Within r2SCAN+rVV10, the (100) tetragonal LiAgGa2Te4 surface (space group #82) is found to have an E_surf of 0.5 J/m2.
The (0001) surface of Sc3SbN2 (space group P63/mmc) was studied in r2SCAN+rVV10, where its E_surf equals 1.6 J/m2.
the (01-15) rhombohedral Sr2Ca(PO4)2 surface (space group #166) was studied in DFT-r2SCAN, where its E_surf equals 0.8 J/m2.
the (010) orthorhombic Pb3ZrTi2O9 surface (space group #25) was studied in DFT-r2SCAN, where its E_surf equals 0.8 J/m2.